Computed values

Q: What does PBE0-D3(BJ)//ωB97M-V give for the gas-phase reaction Ir(MeCp)(cod) + NH3 → Ir(NH2)(cod) + MeCpH (cod: 1,5-cyclooctadiene) (remark: not checked against measurements; the saddle lies below the separated products; the barrier from the reactants' complex may be much higher)?
A: The activation enthalpy at 298 K (one step, from separated reactants) is 125.4 kJ/mol.

Q: What does LDA give for polar o-Hf0.5Zr0.5O2 with 6.25% of the cations replaced by Al and 1.56% of the O sites left vacant as compensation ((001) epitaxial film, -1% biaxial strain, alloy modeled by one Hf15Zr15Al2O63 SQS, polarization reversal of 32 formula units along the lowest path found without constraints) (remark: not checked against measurements)?
A: The switching barrier is 30.4 meV per formula unit.